Simulation summary

| Crystal | Space group | Theory | Result |
|---|---|---|---|
| Ti2NiSb | P2_1/m, #11 | r2SCAN | mean Bader basin volume (Ti) 11.3 Å³; mean Bader basin volume (Ni) 18.4 Å³; mean Bader basin volume (Sb) 26.9 Å³ |
| Sr10InRu4O20 | I4/m, #87 | r2SCAN | mean Bader basin volume (Sr) 16.6 Å³; mean Bader basin volume (In) 10.2 Å³; mean Bader basin volume (Ru) 10.0 Å³; mean Bader basin volume (O) 13.8 Å³ |
| CaMn4S8 | R-3m | r2SCAN | mean Bader basin volume (Ca) 11.9 Å³; mean Bader basin volume (Mn) 9.9 Å³; mean Bader basin volume (S) 26.7 Å³ |
| Ca2PdSi | R3m, #160 | r²SCAN+rVV10 | mean Bader basin volume (Ca) 27.3 Å³; mean Bader basin volume (Pd) 30.4 Å³; mean Bader basin volume (Si) 29.0 Å³ |
| Tl6TeO12 | R-3, #148 | r2SCAN | mean Bader basin volume (Tl) 15.8 Å³; mean Bader basin volume (Te) 8.8 Å³; mean Bader basin volume (O) 13.0 Å³ |
| NaCuRhCl6 | C2/c, #15 | r²SCAN+U | mean Bader basin volume (Na) 9.6 Å³; mean Bader basin volume (Cu) 10.5 Å³; mean Bader basin volume (Rh) 13.2 Å³; mean Bader basin volume (Cl) 28.0 Å³ |
| LaTiTe3 | C2/m, #12 | r²SCAN+rVV10 | mean Bader basin volume (La) 22.6 Å³; mean Bader basin volume (Ti) 12.0 Å³; mean Bader basin volume (Te) 38.4 Å³ |
| K2AgPu3O12 | R-3m, #166 | r²SCAN+U | mean Bader basin volume (K) 21.0 Å³; mean Bader basin volume (Ag) 18.8 Å³; mean Bader basin volume (Pu) 13.1 Å³; mean Bader basin volume (O) 15.4 Å³ |
| BaIn4Ga3 | P4/mmm, #123 | r2SCAN | mean Bader basin volume (Ba) 28.2 Å³; mean Bader basin volume (In) 26.6 Å³; mean Bader basin volume (Ga) 23.4 Å³ |
| Sc6Co2Si | Immm, #71 | r2SCAN | mean Bader basin volume (Sc) 13.8 Å³; mean Bader basin volume (Co) 25.1 Å³; mean Bader basin volume (Si) 34.5 Å³ |
| K3PrTm2Se6 | C2/m, #12 | r²SCAN+rVV10 | mean Bader basin volume (K) 21.2 Å³; mean Bader basin volume (Pr) 20.5 Å³; mean Bader basin volume (Tm) 15.4 Å³; mean Bader basin volume (Se) 38.3 Å³ |
| CaPtIn5 | P4/mmm, #123 | r2SCAN | mean Bader basin volume (Ca) 14.1 Å³; mean Bader basin volume (Pt) 25.6 Å³; mean Bader basin volume (In) 25.3 Å³ |